| Formula | Space group | Functional | Result |
|---|---|---|---|
| rhombohedral sodium indium plutonium iodide (Na₂InPuI₆) | R3 | r2SCAN+U | field gradient Vzz (In) 0.80 ×10²¹ V/m²; field gradient's asymmetry (In) 0.28; quadrupole coupling size (In) 15.0 MHz; highest NQR line (In) 2.48 MHz |
| trigonal Gd₂SiBr₂ | P-3m1 | r2SCAN+rVV10 | field gradient Vzz (Gd) 1.91 ×10²¹ V/m²; field gradient's asymmetry (Gd) 0.13; quadrupole coupling size (Gd) 58.5 MHz; highest NQR line (Gd) 29.3 MHz; field gradient Vzz (Si) -0.42 ×10²¹ V/m²; field gradient's asymmetry (Si) 0.11 |
| monoclinic silver rhodium plutonium oxide (AgRhPuO₆) | C2/c | r2SCAN meta-GGA | field gradient Vzz (Ag) -4.22 ×10²¹ V/m²; field gradient's asymmetry (Ag) 0.57; field gradient Vzz (Rh) -6.33 ×10²¹ V/m²; field gradient's asymmetry (Rh) 0.57 |
| orthorhombic potassium indium tin bromide (KIn₂Sn₂Br₇) | Imm2 | r2SCAN+rVV10 | field gradient Vzz (K) -0.67 ×10²¹ V/m²; field gradient's asymmetry (K) 0.11; quadrupole coupling size (K) 0.973 MHz; highest NQR line (K) 0.487 MHz; field gradient Vzz (In) -5.63 ×10²¹ V/m²; field gradient's asymmetry (In) 0.07 |
| orthorhombic intermetallic WNi₂Rh₃ | Cmmm | r2SCAN meta-GGA | field gradient Vzz (W) 3.53 ×10²¹ V/m²; field gradient's asymmetry (W) 0.84; field gradient Vzz (Ni) -0.18 ×10²¹ V/m²; field gradient's asymmetry (Ni) 0.66; quadrupole coupling size (Ni) 0.704 MHz; highest NQR line (Ni) 0.377 MHz |
| monoclinic barium yttrium neptunium oxide (Ba₂YNpO₆) | C2/m | r2SCAN+U | field gradient Vzz (Ba) -6.04 ×10²¹ V/m²; field gradient's asymmetry (Ba) 0.63; quadrupole coupling size (Ba) 34.5 MHz; highest NQR line (Ba) 18.3 MHz; field gradient Vzz (Y) -1.62 ×10²¹ V/m²; field gradient's asymmetry (Y) 0.25 |
| cubic calcium platinum nitride (Ca₈PtN₄) | F-43m | r2SCAN meta-GGA | field gradient Vzz (Pt) 0.00 ×10²¹ V/m²; field gradient Vzz (N) -0.76 ×10²¹ V/m²; field gradient's asymmetry (N) 0.00; quadrupole coupling size (N) 0.377 MHz; highest NQR line (N) 0.282 MHz |
| Rb2IrAgH6 | P-3m1 | r2SCAN meta-GGA | field gradient Vzz (Rb) 5.46 ×10²¹ V/m²; field gradient's asymmetry (Rb) 0.00; quadrupole coupling size (Rb) 17.6 MHz; highest NQR line (Rb) 8.81 MHz; field gradient Vzz (Ag) -22.8 ×10²¹ V/m²; field gradient's asymmetry (Ag) 0.00 |
| orthorhombic intermetallic ZrVMo | Imma | r2SCAN meta-GGA | field gradient Vzz (Zr) -1.46 ×10²¹ V/m²; field gradient's asymmetry (Zr) 0.79; quadrupole coupling size (Zr) 6.22 MHz; highest NQR line (Zr) 1.70 MHz; field gradient Vzz (V) -1.47 ×10²¹ V/m²; field gradient's asymmetry (V) 0.10 |
| NiIr3Zn4 | I4/mmm | r2SCAN meta-GGA | field gradient Vzz (Ni) 0.41 ×10²¹ V/m²; field gradient's asymmetry (Ni) 0.00; quadrupole coupling size (Ni) 1.60 MHz; highest NQR line (Ni) 0.799 MHz; field gradient Vzz (Zn) 1.55 ×10²¹ V/m²; field gradient's asymmetry (Zn) 0.89 |
| KSc3Cr2O8(OH)6 | R-3m | r2SCAN meta-GGA | field gradient Vzz (H) 3.94 ×10²¹ V/m²; field gradient's asymmetry (H) 0.04; quadrupole coupling size (H) 0.273 MHz; highest NQR line (H) 0.207 MHz |
| tetragonal zirconium titanium gold germanide (ZrTiAu₂Ge₄) | P4mm | r2SCAN meta-GGA | field gradient Vzz (Zr) 1.56 ×10²¹ V/m²; field gradient's asymmetry (Zr) 0.00; quadrupole coupling size (Zr) 6.66 MHz; highest NQR line (Zr) 2.00 MHz; field gradient Vzz (Ti) -1.18 ×10²¹ V/m²; field gradient's asymmetry (Ti) 0.00 |
| tetragonal intermetallic Nb₂FePdSn₂ | I-42d | r2SCAN meta-GGA | field gradient Vzz (Sn) 1.62 ×10²¹ V/m²; field gradient's asymmetry (Sn) 0.95 |
| orthorhombic K₂CuP₂O₇ | Pnma | r2SCAN+U | field gradient Vzz (Cu) -15.8 ×10²¹ V/m²; field gradient's asymmetry (Cu) 0.07; quadrupole coupling size (Cu) 83.9 MHz; highest NQR line (Cu) 42.0 MHz |
| monoclinic titanium tantalum indium carbide (Ti₂Ta₄In₃C₃) | C2/c | r2SCAN meta-GGA | field gradient Vzz (Ti) 1.72 ×10²¹ V/m²; field gradient's asymmetry (Ti) 0.25; quadrupole coupling size (Ti) 10.3 MHz; highest NQR line (Ti) 2.19 MHz |
| hexagonal radium technetium hydride (RaTcH₉) | P6₃/mmc | r2SCAN meta-GGA | field gradient Vzz (Ra) -6.74 ×10²¹ V/m²; field gradient's asymmetry (Ra) 0.00; field gradient Vzz (Tc) 1.61 ×10²¹ V/m²; field gradient's asymmetry (Tc) 0.00; quadrupole coupling size (Tc) 5.03 MHz; highest NQR line (Tc) 0.839 MHz |
| La2Fe2Ga | Immm | r2SCAN meta-GGA | field gradient Vzz (La) -7.60 ×10²¹ V/m²; field gradient's asymmetry (La) 0.96; quadrupole coupling size (La) 37.8 MHz; highest NQR line (La) 7.30 MHz; field gradient Vzz (Fe) -3.49 ×10²¹ V/m²; field gradient's asymmetry (Fe) 0.63 |
| monoclinic strontium scandium hafnium arsenide (Sr₂ScHfAs₄) | P2/m | r2SCAN+rVV10 | field gradient Vzz (Sc) 0.42 ×10²¹ V/m²; field gradient's asymmetry (Sc) 0.85; quadrupole coupling size (Sc) 2.22 MHz; highest NQR line (Sc) 0.438 MHz; field gradient Vzz (Hf) -2.93 ×10²¹ V/m²; field gradient's asymmetry (Hf) 0.88 |
| monoclinic scandium magnesium hafnium arsenide (Sc₂MgHfAs₄) | P2/m | r2SCAN meta-GGA | field gradient Vzz (Mg) 0.41 ×10²¹ V/m²; field gradient's asymmetry (Mg) 0.14; quadrupole coupling size (Mg) 1.96 MHz; highest NQR line (Mg) 0.585 MHz; field gradient Vzz (Hf) -4.44 ×10²¹ V/m²; field gradient's asymmetry (Hf) 0.51 |
| orthorhombic intermetallic HfTa₄Nb₂ | Ama2 | r2SCAN meta-GGA | field gradient Vzz (Hf) -7.36 ×10²¹ V/m²; field gradient's asymmetry (Hf) 0.66; quadrupole coupling size (Hf) 600 MHz; highest NQR line (Hf) 123 MHz |
| tetragonal ScIr₂SiB | I4mm | r2SCAN meta-GGA | field gradient Vzz (Sc) -3.42 ×10²¹ V/m²; field gradient's asymmetry (Sc) 0.00; quadrupole coupling size (Sc) 18.2 MHz; highest NQR line (Sc) 3.90 MHz; field gradient Vzz (Si) -1.52 ×10²¹ V/m²; field gradient's asymmetry (Si) 0.00 |
| tetragonal Sn₄GeTe₅ | I4 | r2SCAN+rVV10 | field gradient Vzz (Sn) -1.40 ×10²¹ V/m²; field gradient's asymmetry (Sn) 0.55; field gradient Vzz (Ge) -3.27 ×10²¹ V/m²; field gradient's asymmetry (Ge) 0.00; quadrupole coupling size (Ge) 15.5 MHz; highest NQR line (Ge) 2.58 MHz |
| Cr(Se2O5)(HSeO3) | Pnma | r2SCAN+U | field gradient Vzz (Cr) 0.70 ×10²¹ V/m²; field gradient's asymmetry (Cr) 0.78; quadrupole coupling size (Cr) 2.54 MHz; highest NQR line (Cr) 1.40 MHz; field gradient Vzz (H) 4.00 ×10²¹ V/m²; field gradient's asymmetry (H) 0.11 |
| rhombohedral intermetallic Sr₂Au₆Al₃ | R-3c | r2SCAN meta-GGA | field gradient Vzz (Sr) 2.56 ×10²¹ V/m²; field gradient's asymmetry (Sr) 0.00; quadrupole coupling size (Sr) 18.9 MHz; highest NQR line (Sr) 3.14 MHz; field gradient Vzz (Al) -1.36 ×10²¹ V/m²; field gradient's asymmetry (Al) 0.54 |